Computed values

| formula | space group | method | remark | result |
|---|---|---|---|---|
| cubic CaF6Zr | #225 | derived from perturbation theory for the dielectric response (r²SCAN) | - | largest principal refractive index 1.38; largest principal Born charge of Zr 4.50 e |
| ClNbO4 | #4 | r²SCAN+D4 | without LO-TO splitting | highest zone-center phonon frequency 933 cm⁻¹ |